Calculations on tetragonal Zr4CoPt in P4/mcc with HSE06 yield a density of states N(E) averaged over approximately E_F ± 0.4 eV of 0.843 states/eV per atom. Calculations on Pa3As4 in I-43d with HSE06 yield a density of states N(E) averaged over approximately E_F ± 0.4 eV of 0.920 states/eV per atom. Calculations on rhenium incorporated on the germanium sublattice (ReGe) in tetragonal Hf3Ge2 in P4/mbm (1 in 12) with MACE-MPA-0 (machine-learned potential) yield a substitution energy of 1.89 eV. With PBEsol, we obtain for tin incorporated on the indium sublattice (SnIn) (site 1 of 4) in orthorhombic RhIn5 in Pmma (1 in 20) a substitution energy of 0.04 eV. Calculations on orthorhombic HfFe2Ni3 in Imm2 with PET-OMat-S (machine-learned potential) yield a compression modulus of 157 GPa. Calculations on Ge substituting for Fe in Co2FeAl in Fm-3m (1 in 8) with PET-OMat-S (machine-learned potential) yield a substitution energy of -0.02 eV. Calculations on a sheet of CrI3 in R-3 (1 layer) with HISS yield a maximum local spin moment of 3.367 Bohr magnetons. Calculations on a neutral zirconium-on-calcium antisite (ZrCa) in tetragonal Ca2ZrPd9 in P4/mmm (24-atom cell) with PBEsol yield a density of states N(E) averaged over approximately E_F ± 0.4 eV of 0.633 states/eV per atom. Calculations on monoclinic Hf3SnO8 in P2 with evGW0@r2SCAN yield a calculated widest gap in the density of states around E_F of 5.957 eV and a calculated energy gap between occupied and unoccupied states of 5.957 eV. With PBEsol, we obtain for the (100) surface plane of orthorhombic ZrMoO4 in Cmmm (6.7 Å film) a density of states N(E) averaged over approximately E_F ± 0.2 eV of 0.363 states/eV per atom, a spin polarisation in the vicinity of the Fermi level of 77.66 % and a maximum local spin moment of 1.076 Bohr magnetons. Calculations on cadmium incorporated on the gallium sublattice (CdGa) in orthorhombic Mg6ZnGa in Amm2 (1 in 8) with r2SCAN+D3(BJ)+SOC yield a density of states N(E) averaged over approximately E_F ± 0.4 eV of 0.343 states/eV per atom. Calculations on a neutral Sb interstitial in Ga3Al3As4Sb2 in P3m1 (48-atom cell) with BEEF-vdW yield a calculated energy gap between occupied and unoccupied states of 0.000 eV.